Relaxed structures from a DFT study of these cases:
- the reaction Al(CH3COO)* + F* + CH3COOH(g) → Al(CH3COO)2* + HF(g) at a top Al atom (originally bonded to 3 F and 3 O) on fluorinated α-Al2O3(0001), with 10.2 F per nm²
- the reaction Al(CH3COO)2* + F* → Al vacancy + AlF(CH3COO)2(g) at a top Al atom (originally bonded to 3 F and 3 O) on fluorinated α-Al2O3(0001), with 10.2 F per nm²
- the reaction Al* + 3 F* → Al vacancy + AlF3(g) at a top Al atom (originally bonded to 3 F and 3 O) on fluorinated α-Al2O3(0001), with 10.2 F per nm²
- the reaction Al* + 3 F* + 2 CH3COOH(g) → Al vacancy + AlF(CH3COO)2(g) + 2 HF(g) at a top Al atom (originally bonded to 3 F and 3 O) on fluorinated α-Al2O3(0001), with 10.2 F per nm²
- a top Al atom (originally bonded to 3 F and 3 O) carrying 1 CH3COO (the surface has 1 F fewer) on fluorinated α-Al2O3(0001), with 10.2 F per nm²
- a top Al atom (originally bonded to 3 F and 3 O) carrying 2 CH3COO (the surface has 2 F fewer) on fluorinated α-Al2O3(0001), with 10.2 F per nm²

They can include metastable forms and reference structures, such as a clean host or a free molecule. Learned potentials proposed many of the starting structures, and made any amorphous part.

A slab (Al56C4F26H6O74), relaxed in r2SCAN+rVV10 with the first 42 atoms held:
166
Lattice="12.5758 0 0 -6.2879 10.891 0 0 0 30" pbc="T T F"
F 8.126 1.446 6.001
F 3.639 3.002 6.001
F -0.848 4.56 6
F 7.23 6.113 6.001
F 2.74 7.672 6
F -1.755 9.225 6
F 6.331 10.783 6
Al 0.031 0.167 7.603
Al 8.114 1.724 7.604
Al 3.624 3.28 7.603
Al -0.867 4.836 7.604
Al 7.217 6.391 7.604
Al 2.726 7.947 7.604
Al -1.766 9.503 7.603
F 8.436 0.029 8.319
F 3.944 1.584 8.319
F -0.547 3.14 8.318
F 7.538 4.697 8.318
F 3.046 6.253 8.318
F -1.445 7.808 8.318
F 6.639 9.364 8.318
O 11.106 0.622 8.385
O 1.325 1.072 8.357
O 6.614 2.178 8.385
O 9.409 2.628 8.357
O 2.123 3.734 8.385
O 4.918 4.184 8.357
O -2.368 5.29 8.385
O 0.427 5.74 8.357
O 5.716 6.846 8.385
O -4.065 7.295 8.357
O 1.225 8.402 8.385
O 4.02 8.852 8.357
O -3.267 9.957 8.384
O -0.472 10.407 8.357
Al 5.508 1.033 9.221
Al 1.017 2.589 9.221
Al 9.102 4.145 9.221
Al 4.61 5.701 9.221
Al 0.118 7.257 9.221
Al -4.372 8.813 9.221
Al 3.712 10.369 9.221
Al 2.67 0.477 9.542
Al 10.75 2.029 9.538
Al 6.251 3.582 9.547
Al 1.767 5.133 9.546
Al -2.729 6.693 9.538
Al 5.359 8.247 9.54
Al 0.867 9.807 9.537
O 4.299 0.106 10.469
O 6.817 0.519 10.494
O 9.617 0.904 10.473
O -0.202 1.668 10.464
O 2.325 2.082 10.491
O 5.127 2.453 10.477
O 7.878 3.227 10.464
O 10.408 3.643 10.485
O 0.626 4.01 10.475
O 3.386 4.778 10.464
O 5.915 5.198 10.475
O 8.711 5.573 10.473
O -1.111 6.335 10.466
O 1.419 6.748 10.478
O 4.219 7.125 10.464
O 6.987 7.892 10.467
O -3.066 8.304 10.487
O -0.272 8.683 10.468
O 2.497 9.444 10.461
O 5.021 9.865 10.49
O -4.751 10.24 10.469
Al 0.031 0.019 11.289
Al 8.087 1.573 11.304
Al 3.61 3.124 11.328
Al -0.89 4.679 11.299
Al 7.185 6.229 11.3
Al 2.707 7.777 11.283
Al -1.782 9.349 11.282
Al 5.392 1.051 11.849
Al 0.9 2.606 11.835
Al 8.94 4.174 11.818
Al 4.465 5.692 11.826
Al -0.015 7.237 11.808
Al -4.493 8.801 11.814
Al 3.597 10.357 11.796
O 8.396 0.146 12.643
O 11.194 0.512 12.628
O 3.876 1.672 12.648
O 9.179 2.519 12.612
O 4.701 4.059 12.626
O 0.193 5.596 12.621
O 5.763 6.746 12.617
O 1.272 8.288 12.595
O 3.801 8.709 12.64
O 6.58 9.482 12.636
O -3.195 9.848 12.617
O 1.081 0.962 12.665
O 6.704 2.042 12.667
O -0.635 3.217 12.668
O 2.193 3.604 12.653
O 7.436 4.814 12.654
O -2.325 5.149 12.671
O 2.952 6.352 12.656
O 8.303 7.151 12.65
O -1.515 7.914 12.656
O -0.677 10.278 12.698
Al 10.733 2.088 13.44
Al 2.704 0.557 13.536
Al 0.964 9.894 13.492
Al 6.282 3.666 13.649
Al -2.663 6.783 13.598
Al 5.439 8.344 13.553
Al 1.805 5.185 13.65
Al 8.069 1.614 13.94
Al 3.542 3.109 13.95
Al -0.947 4.658 13.903
Al 7.082 6.242 13.887
Al 2.581 7.759 13.862
Al -1.883 9.315 13.875
Al 6.209 10.874 13.904
F 7.01 0.393 14.704
F 5.105 2.737 14.724
F 0.574 4.27 14.741
O 1.471 6.677 14.735
O 6.781 7.781 14.729
O -3.02 8.23 14.74
O 2.224 9.287 14.709
O 5.066 9.741 14.701
F -2.241 10.796 14.722
O 9.69 1.091 14.808
O 2.508 1.927 14.761
O 7.694 3.151 14.761
O 10.507 3.457 14.784
O 3.189 4.655 14.779
O 5.985 5.15 14.764
F 8.633 5.666 14.819
O -1.329 6.186 14.761
F 4.139 7.257 14.81
F -0.357 8.82 14.833
O -4.832 10.529 14.898
O -0.361 1.491 15.056
Al 3.52 10.259 15.301
Al -4.546 8.793 15.448
Al 4.47 5.565 15.51
Al -0.035 7.112 15.478
Al 8.96 3.991 15.625
Al 1.299 1.282 15.778
Al 10.84 2.142 16.157
F 9.161 2.558 16.755
O 9.712 4.929 17.006
F 4.47 5.84 17.13
F -0.07 7.293 17.111
F -4.618 8.861 17.102
O 3.584 10.03 17.069
O -1.121 3.526 17.249
F 1.351 1.386 17.409
O 11.124 0.915 17.481
C -1.803 4.538 17.606
C 4.428 10.656 17.793
H 5.925 9.519 18.662
C -1.367 5.281 18.814
H -0.286 5.384 18.819
H -1.851 6.25 18.876
C 4.988 9.988 18.988
H 4.321 9.209 19.346
H -1.649 4.67 19.677
H 5.235 10.715 19.757

A slab (Al56C4F26H6O74), relaxed in r2SCAN+rVV10 with the first 42 atoms held:
166
Lattice="12.5758 0 0 -6.2879 10.891 0 0 0 30" pbc="T T F"
F 8.126 1.446 6.001
F 3.639 3.002 6.001
F -0.848 4.56 6
F 7.23 6.113 6.001
F 2.74 7.672 6
F -1.755 9.225 6
F 6.331 10.783 6
Al 0.031 0.167 7.603
Al 8.114 1.724 7.604
Al 3.624 3.28 7.603
Al -0.867 4.836 7.604
Al 7.217 6.391 7.604
Al 2.726 7.947 7.604
Al -1.766 9.503 7.603
F 8.436 0.029 8.319
F 3.944 1.584 8.319
F -0.547 3.14 8.318
F 7.538 4.697 8.318
F 3.046 6.253 8.318
F -1.445 7.808 8.318
F 6.639 9.364 8.318
O 11.106 0.622 8.385
O 1.325 1.072 8.357
O 6.614 2.178 8.385
O 9.409 2.628 8.357
O 2.123 3.734 8.385
O 4.918 4.184 8.357
O -2.368 5.29 8.385
O 0.427 5.74 8.357
O 5.716 6.846 8.385
O -4.065 7.295 8.357
O 1.225 8.402 8.385
O 4.02 8.852 8.357
O -3.267 9.957 8.384
O -0.472 10.407 8.357
Al 5.508 1.033 9.221
Al 1.017 2.589 9.221
Al 9.102 4.145 9.221
Al 4.61 5.701 9.221
Al 0.118 7.257 9.221
Al -4.372 8.813 9.221
Al 3.712 10.369 9.221
Al 2.668 0.478 9.544
Al 10.751 2.027 9.54
Al 6.247 3.579 9.55
Al 1.769 5.133 9.548
Al -2.729 6.694 9.535
Al 5.357 8.249 9.54
Al 0.871 9.809 9.537
O 4.299 0.109 10.467
O 6.815 0.523 10.485
O 9.617 0.907 10.47
O -0.204 1.673 10.466
O 2.323 2.085 10.493
O 5.122 2.453 10.482
O 7.878 3.226 10.464
O 10.408 3.645 10.482
O 0.627 4.011 10.481
O 3.382 4.777 10.472
O 5.916 5.195 10.478
O 8.713 5.57 10.474
O -1.11 6.332 10.465
O 1.421 6.751 10.485
O 4.219 7.123 10.466
O 6.988 7.89 10.461
O -3.063 8.302 10.482
O -0.266 8.682 10.467
O 2.499 9.441 10.461
O 5.02 9.865 10.486
O -4.753 10.239 10.466
Al 0.026 0.019 11.294
Al 8.09 1.569 11.296
Al 3.603 3.118 11.342
Al -0.887 4.674 11.277
Al 7.185 6.233 11.29
Al 2.714 7.782 11.296
Al -1.781 9.352 11.275
Al 8.941 4.163 11.81
Al 4.461 5.689 11.827
Al 0.001 7.247 11.801
Al -4.492 8.809 11.81
Al 3.599 10.363 11.8
Al 5.382 1.047 11.85
Al 0.883 2.6 11.852
O 8.369 0.137 12.604
O 11.199 0.503 12.624
O 9.193 2.54 12.631
O 4.691 4.057 12.63
O 0.197 5.601 12.617
O 5.759 6.746 12.612
O 8.299 7.149 12.637
O -1.5 7.913 12.639
O 1.283 8.289 12.617
O 3.802 8.71 12.646
O 6.579 9.477 12.621
O -3.183 9.845 12.604
O 1.089 0.959 12.657
O 3.866 1.667 12.664
O 6.697 2.048 12.66
O -0.658 3.216 12.696
O 2.177 3.597 12.681
O 7.443 4.804 12.672
O -2.338 5.154 12.681
O 2.957 6.356 12.671
O -0.671 10.273 12.687
Al 10.734 2.034 13.544
Al 0.974 9.891 13.506
Al 2.693 0.534 13.566
Al 6.261 3.656 13.64
Al -2.659 6.812 13.565
Al 5.441 8.361 13.556
Al 1.825 5.196 13.656
Al -0.94 4.703 13.846
Al 8.055 1.584 13.904
Al 7.06 6.253 13.869
Al 2.6 7.782 13.895
Al -1.866 9.321 13.86
Al 6.237 10.874 13.905
Al 3.518 3.079 13.98
F 6.972 0.383 14.682
O 9.594 1.118 14.718
F 5.102 2.736 14.731
O 1.473 6.685 14.749
O 6.781 7.782 14.717
O -3.002 8.227 14.703
O 2.273 9.323 14.748
O 5.073 9.754 14.703
F -2.215 10.783 14.726
O 2.523 1.881 14.819
O 7.677 3.092 14.791
F 0.535 4.294 14.756
O 3.186 4.644 14.792
O 5.997 5.14 14.761
F 8.653 5.69 14.817
O -1.341 6.195 14.76
F 4.146 7.242 14.83
F -0.336 8.817 14.822
O -4.802 10.486 14.846
O -1.988 3.509 14.906
O -0.345 1.485 14.991
Al 3.56 10.377 15.305
Al 8.94 4.031 15.428
Al -4.524 8.774 15.445
Al 4.481 5.546 15.517
Al -0.04 7.113 15.486
Al 1.333 1.235 15.896
Al -0.925 2.742 16.247
F 0.749 2.74 16.777
O 9.146 4.398 17.128
F 4.497 5.776 17.143
F -0.132 7.313 17.116
F -4.429 8.527 17.078
O 3.762 10.474 17.088
F 1.31 0.398 17.341
O -1.221 4.233 17.347
O 10.825 1.648 17.404
C -2.309 4.772 17.661
C 10.635 0.454 17.796
H -2.778 6.752 18.165
C -2.369 5.862 18.656
H 5.915 10.74 18.995
C 11.135 0.06 19.133
H -1.387 6.078 19.061
H -3.083 5.588 19.435
H 4.35 10.054 19.49
H 11.051 0.886 19.836

A slab (Al56C4F26H6O74), relaxed in r2SCAN+rVV10 with the first 42 atoms held:
166
Lattice="12.5758 0 0 -6.2879 10.891 0 0 0 30" pbc="T T F"
F 8.126 1.446 6.001
F 3.639 3.002 6.001
F -0.848 4.56 6
F 7.23 6.113 6.001
F 2.74 7.672 6
F -1.755 9.225 6
F 6.331 10.783 6
Al 0.031 0.167 7.603
Al 8.114 1.724 7.604
Al 3.624 3.28 7.603
Al -0.867 4.836 7.604
Al 7.217 6.391 7.604
Al 2.726 7.947 7.604
Al -1.766 9.503 7.603
F 8.436 0.029 8.319
F 3.944 1.584 8.319
F -0.547 3.14 8.318
F 7.538 4.697 8.318
F 3.046 6.253 8.318
F -1.445 7.808 8.318
F 6.639 9.364 8.318
O 11.106 0.622 8.385
O 1.325 1.072 8.357
O 6.614 2.178 8.385
O 9.409 2.628 8.357
O 2.123 3.734 8.385
O 4.918 4.184 8.357
O -2.368 5.29 8.385
O 0.427 5.74 8.357
O 5.716 6.846 8.385
O -4.065 7.295 8.357
O 1.225 8.402 8.385
O 4.02 8.852 8.357
O -3.267 9.957 8.384
O -0.472 10.407 8.357
Al 5.508 1.033 9.221
Al 1.017 2.589 9.221
Al 9.102 4.145 9.221
Al 4.61 5.701 9.221
Al 0.118 7.257 9.221
Al -4.372 8.813 9.221
Al 3.712 10.369 9.221
Al 2.672 0.477 9.539
Al 10.748 2.031 9.539
Al 6.255 3.584 9.547
Al 1.764 5.133 9.548
Al -2.729 6.692 9.54
Al 5.359 8.245 9.538
Al 0.867 9.806 9.539
O 4.301 0.105 10.468
O 6.819 0.52 10.499
O 9.616 0.904 10.474
O -0.204 1.671 10.464
O 2.326 2.082 10.486
O 5.132 2.453 10.473
O 7.882 3.225 10.467
O 10.409 3.641 10.487
O 0.622 4.01 10.48
O 3.387 4.779 10.463
O 5.915 5.2 10.475
O 8.712 5.571 10.473
O -1.11 6.336 10.468
O 1.419 6.747 10.478
O 4.219 7.125 10.465
O 6.985 7.893 10.463
O -3.066 8.307 10.484
O -0.272 8.684 10.471
O 2.496 9.443 10.464
O 5.021 9.864 10.488
O -4.752 10.241 10.467
Al 0.028 0.022 11.274
Al 8.094 1.575 11.31
Al 3.614 3.123 11.314
Al -0.896 4.683 11.314
Al 7.187 6.229 11.302
Al 2.705 7.775 11.284
Al -1.782 9.347 11.284
Al 5.405 1.05 11.842
Al 0.895 2.611 11.833
Al 8.946 4.174 11.826
Al 4.468 5.692 11.825
Al -0.022 7.236 11.815
Al -4.495 8.799 11.808
Al 3.595 10.354 11.794
O 11.185 0.509 12.62
O 3.888 1.676 12.628
O 9.192 2.521 12.634
O 2.194 3.605 12.645
O 4.704 4.058 12.624
O 7.433 4.807 12.65
O 0.194 5.598 12.631
O 5.763 6.744 12.621
O 8.295 7.163 12.633
O 1.269 8.286 12.597
O 3.798 8.706 12.642
O 6.576 9.477 12.636
O -3.198 9.849 12.614
O 8.402 0.146 12.653
O 1.085 0.956 12.651
O 6.714 2.041 12.668
O -0.637 3.222 12.687
O -2.31 5.149 12.662
O 2.952 6.351 12.657
O -1.524 7.913 12.665
O -0.678 10.277 12.701
Al 2.722 0.561 13.498
Al 10.749 2.089 13.466
Al 0.962 9.893 13.493
Al 1.8 5.186 13.643
Al -2.684 6.777 13.619
Al 5.433 8.333 13.556
Al 6.298 3.664 13.66
Al 8.075 1.614 13.947
Al 3.561 3.122 13.921
Al -0.967 4.668 13.932
Al 7.097 6.246 13.892
Al 2.576 7.755 13.864
Al -1.885 9.31 13.882
Al 6.197 10.852 13.87
F 7.01 0.388 14.705
O 2.529 1.927 14.72
F 5.105 2.737 14.719
F 0.577 4.263 14.746
F 8.69 5.704 14.68
O 1.471 6.672 14.741
O 6.778 7.788 14.736
O 2.219 9.284 14.71
O 5.054 9.742 14.702
F -2.251 10.801 14.712
O 7.691 3.119 14.793
O 3.187 4.649 14.774
O 5.992 5.152 14.765
O -1.329 6.203 14.778
F 4.141 7.252 14.815
O -3.037 8.251 14.75
O 9.681 1.106 14.853
O -0.389 1.506 14.932
O 10.494 3.508 14.874
F -0.365 8.816 14.853
O -4.864 10.56 14.928
Al 3.507 10.259 15.301
Al 4.474 5.555 15.505
Al -0.029 7.107 15.505
Al -4.56 8.805 15.465
Al 1.252 1.35 15.661
Al 8.862 4.002 15.743
Al 10.884 2.129 16.134
F 9.394 2.676 16.913
F 8.541 5.029 17.004
O -0.611 3.275 17.137
F 4.354 5.789 17.131
F 0.001 7.255 17.142
F -4.662 8.986 17.113
O 3.549 10.008 17.074
O 1.279 2.105 17.247
O 11.251 0.789 17.373
C 0.561 3.135 17.555
C 4.466 10.578 17.747
H 2.048 4.584 17.869
C 1.186 4.174 18.406
H 0.482 4.967 18.636
H 5.903 9.356 18.612
C 5.011 9.902 18.945
H 1.58 3.711 19.312
H 4.298 9.186 19.342
H 5.326 10.628 19.691

A slab (Al56C4F26H6O74), relaxed in r2SCAN+rVV10 with the first 42 atoms held:
166
Lattice="12.5758 0 0 -6.2879 10.891 0 0 0 30" pbc="T T F"
F 8.126 1.446 6.001
F 3.639 3.002 6.001
F -0.848 4.56 6
F 7.23 6.113 6.001
F 2.74 7.672 6
F -1.755 9.225 6
F 6.331 10.783 6
Al 0.031 0.167 7.603
Al 8.114 1.724 7.604
Al 3.624 3.28 7.603
Al -0.867 4.836 7.604
Al 7.217 6.391 7.604
Al 2.726 7.947 7.604
Al -1.766 9.503 7.603
F 8.436 0.029 8.319
F 3.944 1.584 8.319
F -0.547 3.14 8.318
F 7.538 4.697 8.318
F 3.046 6.253 8.318
F -1.445 7.808 8.318
F 6.639 9.364 8.318
O 11.106 0.622 8.385
O 1.325 1.072 8.357
O 6.614 2.178 8.385
O 9.409 2.628 8.357
O 2.123 3.734 8.385
O 4.918 4.184 8.357
O -2.368 5.29 8.385
O 0.427 5.74 8.357
O 5.716 6.846 8.385
O -4.065 7.295 8.357
O 1.225 8.402 8.385
O 4.02 8.852 8.357
O -3.267 9.957 8.384
O -0.472 10.407 8.357
Al 5.508 1.033 9.221
Al 1.017 2.589 9.221
Al 9.102 4.145 9.221
Al 4.61 5.701 9.221
Al 0.118 7.257 9.221
Al -4.372 8.813 9.221
Al 3.712 10.369 9.221
Al 2.673 0.478 9.541
Al 10.749 2.033 9.535
Al 6.248 3.582 9.55
Al -2.727 6.691 9.539
Al 5.359 8.245 9.536
Al 0.868 9.807 9.538
Al 1.765 5.132 9.553
O 4.301 0.105 10.472
O 6.817 0.519 10.491
O 9.613 0.903 10.469
O -0.206 1.672 10.461
O 2.324 2.085 10.494
O 5.122 2.451 10.481
O 7.877 3.228 10.458
O 10.411 3.643 10.484
O 0.624 4.012 10.485
O 3.382 4.777 10.472
O 5.912 5.197 10.474
O 8.713 5.572 10.471
O -1.106 6.338 10.468
O 1.421 6.754 10.49
O 4.22 7.125 10.468
O 6.987 7.892 10.457
O -3.061 8.305 10.481
O -0.263 8.685 10.475
O 2.497 9.439 10.467
O 5.02 9.861 10.482
O -4.749 10.239 10.461
Al 0.03 0.017 11.262
Al 8.086 1.577 11.29
Al 3.609 3.12 11.344
Al -0.894 4.688 11.315
Al 7.184 6.23 11.297
Al 2.714 7.775 11.296
Al -1.778 9.343 11.281
Al 0.898 2.608 11.837
Al 8.94 4.18 11.818
Al 4.464 5.685 11.828
Al -0.004 7.241 11.82
Al -4.482 8.799 11.803
Al 3.59 10.355 11.787
Al 5.382 1.046 11.852
O 8.392 0.142 12.645
O 11.186 0.498 12.605
O 1.08 0.951 12.641
O 9.184 2.529 12.605
O 4.69 4.056 12.633
O 7.426 4.805 12.644
O 0.201 5.604 12.638
O 5.767 6.738 12.613
O 8.302 7.157 12.625
O 1.285 8.303 12.638
O 3.804 8.713 12.649
O 6.583 9.47 12.613
O -3.19 9.846 12.612
O 3.865 1.665 12.663
O 6.696 2.042 12.657
O -0.637 3.228 12.684
O 2.182 3.598 12.675
O -2.308 5.146 12.662
O 2.957 6.358 12.671
O -1.507 7.913 12.653
O -0.669 10.28 12.706
Al 10.749 2.085 13.423
Al 5.458 8.325 13.531
Al 0.97 9.904 13.523
Al 2.692 0.538 13.556
Al -2.671 6.774 13.604
Al 6.265 3.666 13.652
Al 1.803 5.195 13.66
Al 6.232 10.858 13.846
Al 8.05 1.633 13.905
Al -0.969 4.662 13.938
Al 7.103 6.231 13.887
Al 2.604 7.777 13.891
Al -1.868 9.314 13.865
Al 3.503 3.079 13.982
F 7.017 0.397 14.709
O 9.652 1.138 14.742
F 5.082 2.733 14.734
F 8.688 5.697 14.686
O 6.793 7.777 14.722
O -2.998 8.233 14.719
O 5.098 9.72 14.685
F -2.234 10.784 14.729
O 2.465 1.877 14.786
O 7.67 3.128 14.766
F 0.563 4.286 14.769
O 3.18 4.644 14.796
O 5.987 5.15 14.763
O -1.322 6.204 14.773
O 1.49 6.694 14.759
F 4.159 7.255 14.812
F -0.325 8.83 14.841
O 2.297 9.322 14.794
O -0.423 1.485 14.913
O 10.49 3.51 14.893
O -4.836 10.518 14.877
Al 3.606 10.352 15.259
Al -4.516 8.778 15.426
Al 4.473 5.554 15.506
Al -0.028 7.113 15.492
Al 8.847 3.987 15.728
Al 1.178 1.293 15.808
Al 10.785 2.048 16.065
O 10.654 0.203 16.843
F 9.28 2.562 16.837
F 8.617 4.988 17.026
O 1.358 2.568 17.089
F 4.409 5.915 17.115
F -0.002 7.266 17.132
F -4.482 8.804 17.081
O 0.28 0.21 17.19
O -0.826 2.873 17.361
C 5.477 10.553 17.36
H 4.844 8.54 17.525
C 0.383 3.169 17.625
H 0.36 5.214 18.109
C 5.312 9.313 18.146
H 6.277 8.953 18.486
C 0.644 4.268 18.583
H 1.694 4.304 18.856
H 4.627 9.503 18.975
H 0.001 4.156 19.455
